{"compound": "electron ionization of gaseous HfCl4(C2H4) with neutral loss of HfCl4 to leave C2H4⁺ and 2 free electrons", "method": "CCSD(T)//ωB97X-D3(BJ)", "remark": "not checked against measurements", "0 K thermochemical limit for the reaction [eV]": 10.64}
{"compound": "the gas-phase dissociative ionization e⁻ + VCl3(SMe) → VCl3 + SMe⁺ (rearranged) + 2 e⁻", "method": "ωB97M-V//ωB97X-D3(BJ)", "remark": "not checked against measurements; unsure, as CCSD(T) disagrees", "0 K thermochemical limit for the reaction [eV]": 9.87}
{"compound": "gas-phase dissociative ionization e⁻ + Hnacnac → nacnac + H⁺ + 2 e⁻", "system": "parent molecule: N,N'-dimethyl-2,4-pentanediimine (enamine), nacnac: the neutral radical of the N,N'-dimethyl-2,4-pentanediiminato ligand", "method": "CCSD(T)//ωB97X-D3(BJ)", "0 K thermochemical limit for the reaction [eV]": 17.46}
{"compound": "gas-phase dissociative ionization e⁻ + SiMe3(SMe) → SiMe3 + SMe⁺ (rearranged) + 2 e⁻", "method": "PBE0-D3(BJ)//ωB97X-D3(BJ)", "remark": "not checked against measurements", "0 K thermochemical limit for the reaction [eV]": 11.74}
{"compound": "gas-phase dissociative ionization e⁻ + Sb(OEt)3 → Sb(OEt)2⁺ + OEt + 2 e⁻", "method": "CCSD(T)//ωB97X-D3(BJ)", "remark": "not checked against measurements; a structure keeps a stray imaginary mode", "0 K thermochemical limit for the reaction [eV]": 10.17}
{"compound": "the gas-phase ion-pair formation e⁻ + GeH2(NMe2)2 → GeH2(NMe2)⁻ + NMe2⁺ (rearranged) + e⁻", "method": "B2GP-PLYP-D3(BJ)//ωB97X-D3(BJ)", "remark": "not checked against measurements", "0 K thermochemical limit for the reaction [eV]": 7.32}
{"compound": "gas-phase dissociative ionization e⁻ + AsMe2(tBu) → AsMe(tBu)⁺ + CH3 + 2 e⁻", "method": "r2SCAN-D4//ωB97X-D3(BJ)", "remark": "not checked against measurements", "0 K thermochemical limit for the reaction [eV]": 9.86}
{"compound": "the gas-phase dissociative electron attachment e⁻ + CoEt(CO)4 → Co(CO)4⁻ + C2H5", "method": "B2GP-PLYP-D3(BJ)//ωB97X-D3(BJ)", "remark": "not checked against measurements; the double hybrid and the other functionals disagree", "0 K thermochemical limit for the reaction [eV]": -3.44}
{"compound": "gas-phase ion-pair formation e⁻ + GeMe3(NCO) → GeMe2(NCO)⁺ + CH3⁻ + e⁻", "method": "CCSD(T)//ωB97X-D3(BJ)", "remark": "not checked against measurements", "0 K thermochemical limit for the reaction [eV]": 10.27}
{"compound": "the gas-phase dissociative electron attachment e⁻ + CrO2(NMe2)2 → CrO2(NMe2) + NMe2⁻", "method": "B2GP-PLYP-D3(BJ)//ωB97X-D3(BJ)", "remark": "not checked against measurements; the double hybrid and the other functionals disagree; spin-contaminated", "0 K thermochemical limit for the reaction [eV]": 3.95}
{"compound": "the gas-phase dissociative ionization e⁻ + InCl3(OMe2) → InCl2(OMe2)⁺ + Cl + 2 e⁻", "method": "CCSD(T)//ωB97X-D3(BJ)", "remark": "not checked against measurements", "0 K thermochemical limit for the reaction [eV]": 10.90}
{"compound": "gas-phase ion-pair formation e⁻ + GaMePh → GaPh⁺ + CH3⁻ + e⁻", "method": "CCSD(T)//ωB97X-D3(BJ)", "remark": "not checked against measurements", "0 K thermochemical limit for the reaction [eV]": 9.07}
{"compound": "the gas-phase dissociative ionization e⁻ + V(NtBu)F3 → VF3⁺ + NtBu + 2 e⁻", "method": "r2SCAN-D4//ωB97X-D3(BJ)", "remark": "not checked against measurements; the double hybrid and the other functionals disagree", "0 K thermochemical limit for the reaction [eV]": 13.84}
{"compound": "the gas-phase dissociative electron attachment e⁻ + As(SMe)3 → As(SMe)2 + SMe⁻", "method": "PBE0-D3(BJ)//ωB97X-D3(BJ)", "remark": "not checked against measurements", "0 K thermochemical limit for the reaction [eV]": 0.75}
{"compound": "gas-phase dissociative electron attachment e⁻ + NbCl5(NMe3) → NbCl5⁻ + NMe3", "method": "B2GP-PLYP-D3(BJ)//ωB97X-D3(BJ)", "remark": "not checked against measurements", "0 K thermochemical limit for the reaction [eV]": -2.01}
{"compound": "the gas-phase dissociative ionization e⁻ + Cr(CO)4(OH2) → Cr(CO)4 + H2O⁺ + 2 e⁻", "method": "ωB97M-V//ωB97X-D3(BJ)", "remark": "not checked against measurements", "0 K thermochemical limit for the reaction [eV]": 13.45}
{"compound": "the gas-phase dissociative electron attachment e⁻ + YEt2(OH) → YEt2⁻ (rearranged) + OH", "method": "B2GP-PLYP-D3(BJ)//ωB97X-D3(BJ)", "remark": "not checked against measurements", "0 K thermochemical limit for the reaction [eV]": 4.73}
{"compound": "gas-phase dissociative electron attachment e⁻ + Pt(OH)(acac) → Pt(OH)⁻ + acac", "system": "acac: acetylacetonato", "method": "r2SCAN-D4//ωB97X-D3(BJ)", "remark": "not checked against measurements", "0 K thermochemical limit for the reaction [eV]": 1.82}
{"compound": "dissociative attachment of a free electron to WClBr4 (gas phase, products WBr4⁻ and Cl)", "method": "CCSD(T)//ωB97X-D3(BJ)", "remark": "not checked against measurements; some of this molecule's thresholds have a large triples correction", "0 K thermochemical limit for the reaction [eV]": 0.24}
{"compound": "gas-phase dissociative ionization e⁻ + AlMe(NMe2)2 → AlMe(NMe2) + NMe2⁺ (rearranged) + 2 e⁻", "method": "r2SCAN-D4//ωB97X-D3(BJ)", "remark": "not checked against measurements", "0 K thermochemical limit for the reaction [eV]": 9.58}
{"compound": "gas-phase dissociative ionization e⁻ + SeH(NEt2) → Se(NEt2)⁺ + H + 2 e⁻", "method": "ωB97M-V//ωB97X-D3(BJ)", "remark": "not checked against measurements", "0 K thermochemical limit for the reaction [eV]": 10.22}
{"compound": "gas-phase dissociative ionization e⁻ + Ge(hmds)(OH) → Ge(hmds)⁺ + OH + 2 e⁻", "system": "hmds: bis(trimethylsilyl)amido", "method": "ωB97M-V//ωB97X-D3(BJ)", "remark": "not checked against measurements", "0 K thermochemical limit for the reaction [eV]": 10.00}
{"compound": "the gas-phase ion-pair formation e⁻ + Sn(dmae)2 → Sn(dmae)⁺ + dmae⁻ + e⁻", "system": "dmae: 2-dimethylaminoethoxo", "method": "ωB97M-V//ωB97X-D3(BJ)", "remark": "not checked against measurements", "0 K thermochemical limit for the reaction [eV]": 7.74}
{"compound": "dissociation of an isolated BCl2(NC4H8) molecule into BCl(NC4H8) and Cl⁻ upon capture of a free electron", "system": "ligand: pyrrolidino", "method": "CCSD(T)//ωB97X-D3(BJ)", "remark": "not checked against measurements", "0 K thermochemical limit for the reaction [eV]": 1.67}
{"compound": "gas-phase dissociative ionization e⁻ + HfF4(NCMe) → HfF4⁺ + MeCN + 2 e⁻", "system": "NCMe: acetonitrile", "method": "CCSD(T)//ωB97X-D3(BJ)", "remark": "not checked against measurements", "0 K thermochemical limit for the reaction [eV]": 15.15}
{"compound": "gas-phase dissociative electron attachment e⁻ + ScH(iPr)2 → Sc(iPr)2 + H⁻", "method": "r2SCAN-D4//ωB97X-D3(BJ)", "remark": "not checked against measurements", "0 K thermochemical limit for the reaction [eV]": 2.52}
{"compound": "gas-phase dissociative ionization e⁻ + VH(NHMe)3 → VH(NHMe)2⁺ + NHMe + 2 e⁻", "method": "r2SCAN-D4//ωB97X-D3(BJ)", "remark": "not checked against measurements", "0 K thermochemical limit for the reaction [eV]": 9.82}
{"compound": "electron ionization of gaseous W(PF3)4 with neutral loss of W(PF3)3 to leave PF3⁺ and 2 free electrons", "method": "ωB97M-V//ωB97X-D3(BJ)", "remark": "not checked against measurements", "0 K thermochemical limit for the reaction [eV]": 13.16}
{"compound": "the gas-phase ion-pair formation e⁻ + B(iPr)3 → B(iPr)2⁺ + iPr⁻ + e⁻", "method": "PBE0-D3(BJ)//ωB97X-D3(BJ)", "remark": "not checked against measurements", "0 K thermochemical limit for the reaction [eV]": 10.01}
{"compound": "gas-phase dissociative electron attachment e⁻ + InMe3(NHMe2) → InMe3⁻ + HNMe2", "method": "CCSD(T)//ωB97X-D3(BJ)", "remark": "not checked against measurements", "0 K thermochemical limit for the reaction [eV]": 0.59}
{"compound": "the gas-phase dissociative ionization e⁻ + CoCp(vtms) → Co(vtms) + Cp⁺ + 2 e⁻", "system": "vtms: vinyltrimethylsilane", "method": "r2SCAN-D4//ωB97X-D3(BJ)", "remark": "not checked against measurements; a ground state's spin is unsure", "0 K thermochemical limit for the reaction [eV]": 12.19}
{"compound": "gas-phase dissociative electron attachment e⁻ + NiH(iPr-amd) → NiH + iPr-amd⁻", "system": "iPr-amd: N,N'-diisopropylacetamidinato", "method": "B2GP-PLYP-D3(BJ)//ωB97X-D3(BJ)", "remark": "not checked against measurements; spin-contaminated", "0 K thermochemical limit for the reaction [eV]": 1.57}